compound, case, method, remark, IP − IP_bare (each from the bulk valence band edge and averaged over both faces) [eV]
a free-standing (011) film of 8 cation layers cut from polar orthorhombic (Pca21) HfO2, "polar axis c, with 3 HCl taken up on each face per 37 Å² cell", r²SCAN+rVV10, not checked against measurements; the bare film is only metastable; it may have no barrier to the lower form; some molecules are loosely bound and turn easily; sensitive to the arrangement of H; only metastable, 1.71
free-standing (101) slab of polar orthorhombic (Pca21) Hf0.5Zr0.5O2 with 6 cation layers, "3 H2O adsorbed per side and 1 H⁺ moved to the negative side from the positive side for every 37 Å², alternately stacked Hf and Zr planes, polar direction parallel to c", r²SCAN+rVV10, not checked against measurements; the bare film is only metastable; sensitive to the arrangement of H, -0.83